Calculated properties

CoV2Se4 (space group C2/m) by r²SCAN -> computed band gap 0.12 eV
Ba2SeS (space group R-3m), Ba vacancy defect by r²SCAN+rVV10 with HSE06 band edges (remark: further charges may be stable) -> 0–0 transition energy for electron capture starting from charge state -1 1.94 eV, Franck–Condon shift for electron capture at charge -1 0.45 eV, average phonon energy for electron capture in charge state -1 17 meV, lower bound on the HR factor for electron capture at charge -1 25.9, classical barrier height Eb for radiationless electron capture at defect charge -1 1.25 eV, photoluminescence peak energy for radiative recombination of a conduction-band electron with the defect in charge state -1 1.49 eV
La2Zr2O7 (space group C2/m), Cl atom occupying an O lattice site, 2c lattice site at (0, 0, 0.5) in reduced coordinates by HSE -> E(+/0) - E_VBM 5.00 eV, E_CBM - E(+/0) 0.64 eV, E(0/-) - E_VBM 5.18 eV, E_CBM - E(0/-) 0.46 eV
KPt2S3 (space group R-3m), S vacancy defect, optimal growth conditions for forming the defect by r²SCAN with HSE06 band edges -> E_form (EF at midgap) 1.87 eV
HfCuGe2 (112) surface (space group P4/nmm), terminated by Ge over Hf2Cu2Ge2 by r²SCAN -> E_surf 1.52 J/m2
Li2CuAs (0001) surface (space group P63/mmc), terminated by Li over CuAs by r²SCAN -> change in distance of the outermost Li atoms from the slab midplane on relaxation -0.08 Å
BaMo0.5Nb0.5O3 (space group Pm-3m), statistically disordered mixed crystal by HSE -> computed band gap 0.49 eV
CeAu4Si2 (001) surface (space group Cmmm), terminated by CeAu2 over Au2Si2 and, on the other side, terminated by Au2Si2 over CeAu2 by r²SCAN -> mean surface energy γ 1.17 J/m2, average isotropic surface stress (positive = tensile) 2.2 N/m
La5Ru2Sn (101) surface (space group I4/mcm), terminated by La over La and Ru by r²SCAN -> E_vac − EF 2.30 eV
gudmundite (FeSbS), Sb vacancy defect, optimal growth conditions for forming the defect by r²SCAN with HSE06 band edges (remark: further charges may be stable) -> E_form (EF at midgap) 1.90 eV
SnTe (space group Pnma), O atom occupying a Te lattice site, optimal growth conditions for forming the defect by r²SCAN+rVV10 with HSE06 band edges -> E_form (EF at midgap) 1.10 eV
bixbyite In2O3, N atom occupying an O lattice site next to a Ti atom occupying an In lattice site by HSE (remark: N_O–Ti_In(+5) may not be converged) -> complex binding energy ((N_O–Ti_In)••••• formed from N_O•••• + Ti_In•, energy cost of separating the pair) -1.15 eV
VAuGa (100) surface (space group P4/nmm), terminated by VAuGa over VAuGa by r²SCAN -> E_surf 1.58 J/m2
AgCuCrF6 (space group C2/c), (110) surface, ending in Cu (out of CuCrF) over 2 F (out of 3 F), F (out of 3 F), CrF (out of CuCrF) and F, from the bulk band edges by HSE -> ionization energy 5.98 eV
wurtzite GaN, Fe atom occupying a Ga lattice site next to the Li interstitial by HSE -> complex binding energy ((Fe_Ga–Li_i)• formed from Fe_Ga× + Li_i•, energy cost of separating the pair) 0.04 eV, complex binding energy ((Fe_Ga–Li_i)× formed from Fe_Ga′ + Li_i•, energy cost of separating the pair) 0.79 eV
Cu2HgSiSe4 (110) surface (space group Pmn21), terminated by HgSe over CuSe by r²SCAN -> E_surf 0.21 J/m2
chalcopyrite CdSnP2 (space group I-42d), In on Cd's site by r²SCAN+rVV10 with HSE06 band edges (remark: further charges may be stable) -> E(+/0) - E_VBM 1.19 eV, E_CBM - E(+/0) 0.01 eV
Zr6Co16Si7 (space group Fm-3m), dilute La solute by r²SCAN (remark: it replaces Zr) -> solution energy referenced to the solute chemical potential at saturation 1.51 eV, solute-induced volume change 8.8 Å³ per solute atom
Nb2NiAl3 (10-11) surface (space group P63/mmc), terminated by half a layer of Ni over 2 Al by r²SCAN -> scalar surface stress ½ Tr f (positive if tensile) 2.3 N/m
EuGe2-type CaSi2 (01-11) surface, terminated by Si over Ca by r²SCAN -> change in distance of the outermost Si atoms from the slab midplane on relaxation 0.11 Å
Gd11Y5O24 (space group C2), (110) surface, ending in YO3 over 2 Gd, from the bulk band edges by HSE -> E_vac − E_CBM 0.27 eV
BaLa2In2O7 (space group P42/mnm), In vacancy, in the growth that favours it most by r²SCAN with HSE06 band edges -> formation energy (charge +3, Fermi level at VBM) 2.65 eV, formation energy (charge +2, Fermi level at VBM) 3.11 eV, formation energy (charge +1, Fermi level at VBM) 3.73 eV, formation energy (charge 0, Fermi level at VBM) 4.78 eV, formation energy (charge -1, Fermi level at VBM) 6.11 eV, formation energy (charge -2, Fermi level at VBM) 6.94 eV
Y3AlO6 (21-34) surface (space group R-3), terminated by Y2O3 over YO3, from the bulk band edges by HSE -> ionization energy 6.09 eV
HfCuGa (space group P63/mmc), (0001) surface, ending in half a plane of Hf over CuGa by r²SCAN -> scalar surface stress ½ Tr f (positive if tensile) -0.2 N/m
Mg3WN4 (space group Pmn21), Li atom occupying a Mg lattice site, Wyckoff position 2a (0, 0.16, 0) by r²SCAN with HSE06 band edges (remark: further charges may be stable) -> E(0/-) - E_VBM 0.90 eV, E_CBM - E(0/-) 3.93 eV
Cu2ZnSi0.75Sn0.25S4 (space group Pmn21), statistically disordered mixed crystal by r²SCAN -> formation energy per atom -0.64 eV/atom
wurtzite AlN (space group P63mc), Ge atom occupying an Al lattice site next to a Ti atom occupying an Al lattice site by r²SCAN -> complex binding energy ((Ge_Al–Ti_Al)•• formed from Ge_Al• + Ti_Al•, energy cost of separating the pair) -0.56 eV, complex binding energy ((Ge_Al–Ti_Al)• formed from Ge_Al• + Ti_Al×, energy cost of separating the pair) 0.11 eV, complex binding energy ((Ge_Al–Ti_Al)′ formed from Ge_Al′ + Ti_Al×, energy cost of separating the pair) 0.87 eV, complex binding energy ((Ge_Al–Ti_Al)′′ formed from Ge_Al′ + Ti_Al′, energy cost of separating the pair) 0.46 eV
YScO3 (space group P63cm), Cl atom occupying an O lattice site, 6c lattice site at (0.36, 0, 0.44) in reduced coordinates by HSE (remark: further charges may be stable) -> E(+/0) - E_VBM 4.45 eV, E_CBM - E(+/0) 0.42 eV
CuAlTe1.792S0.208 (space group I-42d), statistically disordered mixed crystal by r²SCAN+rVV10 -> mean atomic volume 26.0 Å3/atom
KCdSb (space group P4/nmm), Cd on the Sb site, optimal growth conditions for forming the defect by r²SCAN+rVV10 with HSE06 band edges -> E_form (EF at midgap) 1.29 eV
ZrPtSi (space group Pnma), dilute B atom occupying a Si lattice site by r²SCAN (remark: with a chemical potential of -1.29 eV for the replaced atom) -> solution enthalpy referenced to the pure solute element 0.18 eV
La3ZnO (011) surface (space group Imma), terminated by La over Zn by r²SCAN+rVV10 -> E_vac − EF 3.03 eV